Simulation summary

Calculations on PbCdF6 (R-3) with GW (G₀W₀@HSE06) yield a calculated Eg^dir of 6.005 eV.
Calculations on Ni4PdPt3 (I4/mmm) with HSEsol yield a magnetization M of 0.75 Bohr magnetons per atom.
With HSE06+D3(BJ), we obtain for GaTlSSe (P63mc) ((0001) in-plane biaxial strain of +3.6%) a calculated band gap of 0.37 eV.
Calculations on BiAlZn2O6 (R3) with HSE06 yield a calculated Eg^dir of 2.310 eV.